Calculated properties

According to DD-PBE0 on HSE06 geometries, the complex formed by a Be dopant on an Al site and a Zn dopant on an Al site in aluminum nitride (charge +1, spin 3/2, about Cs symmetry, nucleus: Al with 4 N at 1.87 to 1.92 Å, 3.79 Å from the atom with the most spin, mean of 2 alike) (remark: a lower, rearranged state exists; a state with opposed spins is lower; the ground state is unsure; the isotropic part lacks core polarization) has a ²⁷Al Fermi contact coupling A$_{iso}$ of -8.40 MHz and a ²⁷Al anisotropic hyperfine constant b (A∥ = a + 2b) of 0.35 MHz.